| Formula | Case | Theory | Remark | Result |
|---|---|---|---|---|
| reaction Ru(C2H5)Cp(CO)2* → Ru(CH3CH)Cp(CO)2* + H* on Ru(10-11) | - | r2SCAN+rVV10//rev-vdW-DF2 | the same calculation in rev-vdW-DF2 missed its lab check | reaction barrier measured from the adsorbed reactant 0.35 eV; ETS relative to the gas-phase reactant -3.55 eV |
| the reaction MoO* → Mo* + O* on Mo(110) precovered with 7.1 C per nm² | 1.12 nm² cell | RPBE//rev-vdW-DF2 | the surface itself rearranges; the layer rearranges into a higher form than its reference, and a lower one may exist; the layer has a lower arrangement that the search missed; the search may have missed a lower arrangement of the layer; may include a further rebuilding of the surface; only an estimate, as no saddle converged | reaction barrier measured from the adsorbed reactant 0.96 eV |